WC gives a neutral N interstitial in Ca5InSi2 (Fmmm) (32-atom cell, from the pure elements) (remark: doubtful: it includes the strain energy of another functional's geometry) a formation energy of -1.71 eV.
DFT-r2SCAN gives a neutral vacancy on the Ta sublattice (VTa) in Ru3Ta (C2/m) (tantalum-rich, 32 atoms/cell) a formation energy of 4.41 eV.
r2SCAN+D3(BJ)-ATM predicts that the neutral O self-interstitial (O_i) in SiP2O7 (P2_1/c) (relative to the pure elements, supercell of 40 atoms) has a formation energy of 3.13 eV.
SCAN+rVV10 predicts that a neutral O vacancy in KLaO2 (P63/mmc) (32-atom cell, from the pure elements) (remark: doubtful: it includes the strain energy of another functional's geometry) has a formation energy of 7.02 eV.
SOGGA predicts that a neutral vacancy on the Pd sublattice (VPd) (site 2 of 5) in BiPd14Zr (P4/mmm) (relative to the pure elements, supercell of 32 atoms) (remark: doubtful: it includes the strain energy of another functional's geometry) has a formation energy of 1.52 eV.
DFT-HSE06 gives a neutral Al-on-Rh antisite defect (AlRh) in AlRh3La2 (R-3m) (relative to the pure elements, supercell of 24 atoms) (remark: doubtful: it includes the strain energy of another functional's geometry) a formation energy of 1.56 eV.
DFT-PBEsol predicts that the neutral C interstitial (C_i) in Pd8Mn (I4/mmm) (manganese-rich, 27 atoms/cell) has a formation energy of 0.71 eV.
DFT-PBEsol predicts that a neutral vacancy on the Sc sublattice (VSc) in Sc2GeN (R-3m) (relative to the pure elements, supercell of 28 atoms) has a formation energy of 3.88 eV.
vdW-DF-cx predicts that a neutral Nb-on-Te antisite defect (NbTe) (site 2 of 3) in NbHfSeTe3 (Pm) (relative to the pure elements, supercell of 24 atoms) (remark: doubtful: it includes the strain energy of another functional's geometry) has a formation energy of 3.38 eV.
MACE-MPA-0 (machine-learned potential) predicts that a neutral B-on-N antisite in Y2CoNiB2N2 (P-4m2) (32-atom cell, from the pure elements) has a formation energy of 3.26 eV.
DFT-HSE06 gives a neutral Cr-on-vanadium antisite defect (Cr_V) (next to 4 Cr, 1 Mn and 9 V) in MnCrV4 (P4/mmm) (relative to the pure elements, supercell of 24 atoms) (remark: doubtful: it includes the strain energy of another functional's geometry) a formation energy of 1.09 eV.
DFT-r2SCAN predicts that a neutral Y-on-Bi antisite defect (YBi) in Y2Ge2Bi (P4/mbm) (relative to the pure elements, supercell of 30 atoms) has a formation energy of -1.39 eV.
DFT-PBEsol gives the neutral Sn self-interstitial (Sn_i) in SnCuScS3 (P2_1/m) (relative to the pure elements, supercell of 36 atoms) (remark: doubtful: the cell, or its vacuum, may be too small for this result) a formation energy of 2.48 eV.
MACE-MPA-0+D3(BJ) (machine-learned potential) gives a neutral vacancy on the Bi sublattice (VBi) (site 1 of 2) in InBi3S6 (Cmc2_1) (relative to the pure elements, supercell of 40 atoms) a formation energy of 3.61 eV.
MACE-MPA-0 (machine-learned potential) predicts that a neutral Mn vacancy (site 1 of 3) in Mn5Co6Ge (Immm) (24-atom cell, from the pure elements) has a formation energy of 2.23 eV.
DFT-r2SCAN predicts that a neutral vacancy on the Mo sublattice (VMo) in CrMo3Hf2 (R-3m) (relative to the pure elements, supercell of 24 atoms) has a formation energy of 3.71 eV.
DFT-PBEsol predicts that a neutral Y-on-La antisite defect (YLa) in YLaO3 (P-6m2) (relative to the pure elements, supercell of 45 atoms) has a formation energy of -0.42 eV.
DFT-r2SCAN predicts that a neutral C vacancy in CaPt2B2C (I4/mmm) (30-atom cell, from the pure elements) has a formation energy of 1.05 eV.
DFT (LDA) gives a neutral P interstitial in In7GaP7Sb (Cm) (32-atom cell, from the pure elements) (remark: doubtful: it includes the strain energy of another functional's geometry) a formation energy of 1.97 eV.
PET-MAD-S 1.6 (machine-learned potential) gives a neutral vacancy on the Se sublattice (VSe) (site 2 of 3) in AgCsPSe3 (P2_1/c) (relative to the pure elements, supercell of 24 atoms) a formation energy of 1.08 eV.
r2SCAN+D3(BJ) predicts that a neutral Se vacancy (site 8 of 8) in Hf2ZrTiSe8 (P1) (24-atom cell, from the pure elements) has a formation energy of 3.78 eV.
DFT-PBEsol predicts that a neutral Cu-on-Bi antisite (8-fold site) in CuTi2Bi3 (P-4m2) (24-atom cell, from the pure elements) has a formation energy of 1.54 eV.
DFT (LDA) gives a neutral Mg vacancy in CsMgAgSe2 (C2/m) (30-atom cell, from the pure elements) a formation energy of 3.54 eV.
DFT-PBEsol predicts that a neutral Be-on-Zn antisite defect (BeZn) in Zn2BeMgO4 (I-42m) (relative to the pure elements, supercell of 40 atoms) has a formation energy of -2.18 eV.